Simulation summary

crystal	case	functional	remark	Bader charge of W (ground state) [e]	Bader charge of W (with the core hole, counting its charge) [e]	range of the initial-state W 4f7/2 shifts over the like atoms (highest less lowest) [eV]
bare W(110) surface	surface W atom (bonded to 10 W, and to C and W of the adsorbate; 0.2 Å above the adsorbate-free surface's top heavy atom; one of 3 alike) beside reacted W(CO)6 (split into C5O5W (on W) and CO (on W)), at a coverage of 0.88/nm²	r²SCAN on r²SCAN+rVV10 geometries	other products may be lower	0.41	-0.18	0.29